First-principles data

At the DFT (r2SCAN) level, Zr at the Σ5 (210)[001] symmetric tilt grain boundary in bcc Mo (one solute atom per 0.89 nm²) (remark: only its sign was checked against measurements) shows a Rice-Wang strengthening energy per solute atom (positive = strengthening, negative = embrittling), solute left at its as-cleaved site of -0.34 eV and a solute-induced change in work of separation, without solute migration to a more stable surface site of -0.06 J/m2.
According to DFT (r2SCAN), fcc Cu Σ9 (114)[11̄0] symmetrical tilt grain boundary with Ti impurity (area per solute atom of 1.08 nm²) (remark: only its sign was checked against measurements) has a Rice-Wang strengthening energy per solute atom (positive = strengthening, negative = embrittling), solute left at its as-cleaved site of 0.37 eV and a solute-induced change in work of separation, without solute migration to a more stable surface site of 0.05 J/m2.